Calculated properties

Formula & Space group & expt. & Method & Net moment [μB per atom] \\
\hline
BiMnO3 & Pnma & BiMnO3 (phase not stated): saturation moment per atom = 0.72 μB (polycrystal, bulk) & r2SCAN+rVV10 & 0.80 \\